First-principles data

Q: What does DFT (PBEsol) give for tetragonal In2Al2P3As in P-4m2, No. 115 (+3% uniaxial strain along [110])?
A: The lowest q = 0 optical phonon frequency ν_opt (minus sign if imaginary) is 49.45 cm-1.